{"compound": "the reaction Mo(N(CH3)2)* + H* → Mo* + HN(CH3)2* on Mo(111)", "method": "r²SCAN+rVV10//rev-vdW-DF2", "remark": "the same calculation in rev-vdW-DF2 missed its lab check; a lower minimum lies just before the saddle", "activation energy E_a (reference: reactants adsorbed separately) [eV]": 1.79}
{"compound": "reaction Ir(MeCp)(chd)* + O* → Ir(cyclo[C(CH2)CHCHCHCH])(chd)* + OH* on Ir(111)", "system": "chd: 1,3-cyclohexadiene", "method": "rev-vdW-DF2", "remark": "this method missed its lab check", "activation energy E_a (reference: reactants adsorbed separately) [eV]": 0.97}
{"compound": "reaction CH3C(CH)OH* + O* → CH3C(C)OH* + OH* on the Ru(0001) surface", "method": "rev-vdW-DF2", "remark": "this method missed its lab check", "activation energy E_a (reference: reactants adsorbed separately) [eV]": 1.33}
{"compound": "the reaction cyclo[CH(O)CHCHCHCHCH]* + O* → cyclo[CCHCH(O)CHCHCH]* + OH* on Rh(211)", "method": "optB88-vdW//rev-vdW-DF2", "remark": "the same calculation in rev-vdW-DF2 missed its lab check; a lower minimum lies just before the saddle", "activation energy E_a (reference: reactants adsorbed separately) [eV]": 1.11}
{"compound": "HI* + Cl* → HCl* + I* on W(110)", "method": "optB88-vdW//rev-vdW-DF2", "remark": "the same calculation in rev-vdW-DF2 missed its lab check", "activation energy E_a (reference: reactants adsorbed separately) [eV]": 0.21}
{"compound": "surface step Si2H6* + Cl* ⟶ SiH3SiH2* + HCl* on tetragonal MoSi2(112) terminated by Si", "method": "rev-vdW-DF2", "remark": "this method missed its lab check", "activation energy E_a (reference: reactants adsorbed separately) [eV]": 1.41}